Computed values

- single Ti adatom on uncoated InAs(110): rev-vdW-DF2 (remark: the same calculation in r2SCAN+rVV10 missed its lab check on barriers; the adatom is metastable, as it's lower once it enters or rearranges the surface; it may sink or react before it hops; it lies within the top layers, so is no ordinary adatom; functionals disagree on its spin) activation energy for adatom hopping along the easiest direction 1.805 eV
- reaction Ir(EtCp)* → Ir* + (EtCp)* on Ir(100): rev-vdW-DF2 (remark: this method missed its lab check; DFT didn't follow the whole path) activation energy from the adsorbed reactant 1.56 eV
- a-InGaZnO (In:Ga:Zn = 2:3:1), Ga atom (bonded to 4 O at 1.82 to 1.89 Å) (the higher in coupling of 2 such), quenched sample no. 7, free of defects: r²SCAN (remark: such values missed their lab check; a learned potential made the glass) nuclear quadrupole coupling constant C_Q of ⁷¹Ga 17.4 MHz, quadrupolar asymmetry 0.33
- ordered Hf0.5Zr0.5O2 (Pc), aluminum–aluminum complex (Al_Zr–Al_Zr), polar orthorhombic phase, Hf and Zr in alternate (001) planes, charge -1, spin 1/2, about C1 symmetry, nucleus: Hf with 7 O at 2.03 to 2.32 Å, 2.21 Å from the atom with the most spin: PBEsol on HSE06 geometries (remark: this charge is never the stable one; the isotropic part lacks core polarization) A_iso(¹⁷⁷Hf) -9.47 MHz, ¹⁷⁷Hf anisotropic hyperfine parameter b (A∥ = a + 2b) -0.25 MHz
- zinc-blende InP (F-43m), N on P's site next to Si on In's site, charge +1, C3v symmetry, local vibrational mode: the highest of 6, mainly a stretch of Si-N: HSE06 at r2SCAN's lattice harmonic frequency calculated in the 64-atom host supercell with one k-point 641 cm-1
- carbon-doped oxide (SiCOH) with one CH3 per Si (amorphous Si22C22O33H66 model), one Kr atom, min.-energy site, 1 cell, d(center–nearest atom) = 2.84 Å in pristine glass, min. contact d(Kr···H) = 2.95 Å: r2SCAN on r2SCAN+rVV10 geometries (remark: not checked against measurements; the glass is a bond-switching model) insertion energy (from the gas phase, negative when bound) -0.04 eV
- diamond cubic Si, sulfur–oxygen complex (S_Si–O_i), minimum-energy configuration at every charge state: HSE (+1/0) charge transition level above the VBM at -1.5% hydrostatic volume change 0.703 eV, (+1/0) charge transition level above the VBM at +1.5% hydrostatic volume change 0.873 eV, thermodynamic transition level +1/0 above the valence band edge for +2% biaxial strain on (001), in the most stable defect orientation 0.633 eV, thermodynamic transition level (+1/0) relative to the valence band maximum, uniaxial stress along [110] giving -1% strain, energetically preferred orientation 0.638 eV, thermodynamic transition level (+1/0) relative to the valence band maximum, uniaxial stress along [110] giving +1% strain, energetically preferred orientation 0.813 eV
- the reaction MoBr4(g) + 3/2 Si2H6(g) → MoSi2(s) + SiBr4(g) + 9/2 H2(g): rev-vdW-DF2 (remark: this method missed its lab check, putting depositions too far uphill) reaction energy (electronic) -4.15 eV, Gibbs free energy of reaction at 200 °C and 1 bar partial pressure of each gas -5.41 eV, Gibbs free energy of reaction at 300 °C and 1 bar partial pressure of each gas -5.63 eV, Gibbs free energy of reaction at 400 °C and 1 bar partial pressure of each gas -5.86 eV
- a-InGaZnO4 (cooling rate 270 K/ps), In atom (with a share of the trapped electrons; neighbours O at 2.14, 2.20, 2.23 and 2.23 Å; nearest metal Zn at 2.58 Å; 1.97 Å from the defect) at an O vacancy with one H 3.0 Å away (charge -1; as H on metal; the missing O was bonded to 1 In, 1 Ga and 1 Zn; the metals nearest to the vacant site are Zn at 1.6 Å, In at 2.0 Å, Ga at 2.5 Å, Zn at 3.1 Å and Zn at 3.5 Å): HSE06 ΔSCF on r2SCAN geometries (remark: not checked against measurements; a learned potential made the glass; it may ionize in a larger cell; metals trap two of the electrons, and in HSE06 such forms are almost never as stable as charge +1; includes a lasting rearrangement of the glass; without the cell's charged background, about 0.2 eV higher per unit of positive charge) XPS chemical shift ΔEb of the In 3d level relative to its mean in the defect-free film -0.83 eV
- Si dangling bond (backed by two O and one Si) with added S near the interface of SiO2 on Si(001) (model 2), distance from interface 1 into the amorphous SiO2: 0.9 Å: r²SCAN (remark: one site in one model; a nearby site is lower; a lower state of another sort isn't counted; the site was built around H, so may be tight; a lower structure may be missing; the passivant also bonds to other atoms; includes a wider rearrangement of the stack; its rebonding leaves an atom further out short of a bond; not checked against measurements) sulfur binding energy (positive when bound, relative to the free atom) for a charge-conserving reaction at q = 0 4.06 eV
- intermetallic Al3Ti (I4/mmm), free-standing 1.83 nm thick (101) film, tI8 D0₂₂ lattice, 21-layer slab cut 0.87 Å above the next Al layer, Al termination top and bottom: RPBE on rescaled r2SCAN geometries (remark: not checked against measurements) energy per atom relative to the bulk crystal at 0 K (excess atoms referenced to Al metal) 0.155 eV atom⁻¹, E_excess/A_nominal at 0 K (surplus atoms vs. metallic Al) 1.42 J m-2
- gas-phase protonolysis TS for MoO2(CH3O)Br + CH3OH → MoO2(CH3O)2 + HBr, singlet-state reaction: ωB97X-D3(BJ) breaking Mo–Br bond length 3.14 Å, Mo-Br Mayer bond order (breaking bond) 0.31, breaking H–O bond length 1.31 Å, H-O Mayer bond order (breaking bond) 0.29, Mo···O separation in the nascent bond 1.97 Å, Mayer's bond order for the nascent molybdenum-oxygen bond 0.61